DFT results

At the DD-RSH-CAM with spin-orbit coupling level, BiBa4AsO in I4mm, #107 shows a calculated Eg of 0.81 eV.

At the r2SCAN+rVV10 level, Rb5Bi4 in C2/m shows a magnetic moment of 0.00 Bohr magnetons per atom.

According to vdW-DF-cx, Na4InBr5 in I4/m has an atomic volume of 28.7 Å3/atom.

At the r2SCAN, from the optical spectrum level, YSeS in P4/nmm, #129 shows an ωp,intra of 5.91 eV.

According to r2SCAN, SnMnLi2 in Fm-3m, #225 has a magnetic moment of 0.00 Bohr magnetons per atom.

At the r2SCAN level, InNb2C MAX phase shows an average C_abs/V of a small sphere in water (λ = 700–1350 nm) of 6.1 μm² per μm³ and an average C_abs/V of a small sphere in water (λ = 400–700 nm) of 10.2 μm² per μm³.

According to r2SCAN+rVV10 with independent particles and HSE06's gap, where absorption reaches 1 per μm, Sn2P2Se6 in P2_1/c, #14 (remark: by direct transitions alone, 0.29 eV above the indirect gap) has a threshold energy hν for an absorption coefficient of 1 per micron of 2.00 eV.

According to r2SCAN+rVV10, MnSbSe2Cl in C2/m, #12 has an electron band mass of 0.38 m0.

According to the learned potential PET-OMATPES, at its own relaxed structure and not DFT's, Y4NiC3 in Immm has a mean atomic volume of the MLFF-optimized structure of 18.06 Å3/atom, a MLIP formation energy (MLIP-relaxed structures) of -0.376 eV/atom and a MLIP energy above competing phases (MLIP-relaxed structures) of 77 meV/atom.

At the anisotropic Eliashberg theory in PBEsol level, Nb3Ta in Fm-3m, #225 shows a Tc obtained by solving the anisotropic Eliashberg equations of 12.5 K.

According to r2SCAN+rVV10, AlB2P3O12 in Cc, #9 (remark: without LO-TO splitting) has an ω_max(Γ) of 1259 1/cm.

According to r2SCAN+rVV10, TaAgSe2 in P6_3/mmc, #194 has a formation energy of -0.61 eV/atom.

At the PBEsol, static, by perturbation theory level, KAlTiO4 in Pnn2 shows a powder d_eff in the static limit of 2.03 pm/V and a maximum static SHG coefficient for parallel polarizations of 3.07 pm/V.

At the HSE06 level, SnBeN2 in Pna2_1, #33 shows a calculated Eg of 2.56 eV.

At the Boltzmann equation in PET-OMAD, on a structure that the potential relaxed and DFT didn't level, SnCs2As2 in Ibam, #72 (temperature: 300) shows a mean lattice thermal conductivity κL at 300 K (BTE, machine learning potential) of 0.51 W/mK, a phonon thermal conductivity in the direction of highest conductivity at 300 K from Boltzmann transport calculations with an ML potential of 0.92 W/mK, a κL along the lowest-κ direction at 300 K (MLIP, BTE) of 0.25 W/mK, a κL,max/κL,min at 300 K (MLIP, BTE) of 3.74, an isotopically pure mean κL at 300 K (MLIP, BTE) of 0.51 W/mK and an average phonon linewidth-to-frequency ratio at 300 K from the Boltzmann transport equation with a machine-learned interatomic potential of 5.6 %.

At the r2SCAN level, Ga4Pt3Ge2 in I4/mmm, #139 shows a magnetic moment of 0.00 Bohr magnetons per atom.

At the r2SCAN level, NbKO3 in R-3, #148 shows a density of 3.93 g/cm^3, a formation energy with respect to competing phases of 31 meV/atom and a cohesive energy per atom of 5.91 eV/atom. In experiments on NbKO3 (Amm2), the density is 4.59 g/cm³ (298 K).

According to PET-OMat, RuPrC2 in Amm2, #38 has a (∂P/∂T)_V at 300 K (MLIP) of 4.86 MPa/K.

According to r2SCAN, MgLuF5 in C2/c, #15 has a magnetic moment of 0.00 Bohr magnetons per atom.

At the strained cells' levels (r2SCAN, without spin-orbit coupling) level, sulvanite-type Cu3NbS4 in P-43m (temperature: 300, bands: hse06, carriers: electrons, doping: 19) shows a conduction-band deformation potential of 2.6 eV.

According to PBE, AuGaS2 in C222 has a magnetic moment of 0.00 Bohr magnetons per atom.

At the HSE06 level, danburite (CaSi2B2O8) shows a calculated minimum direct energy gap of 7.68 eV.

According to r2SCAN, OsLuSi in Pnma, #62 has a formation energy of -0.78 eV/atom.

According to r2SCAN, Nb2LaSrO6 in Fm-3m, #225 has a density of 6.37 g/cm^3, a formation energy with respect to competing phases of 139 meV/atom, a cohesive energy per atom of 6.60 eV/atom and a density of states at the Fermi level of 0.26 per eV per atom.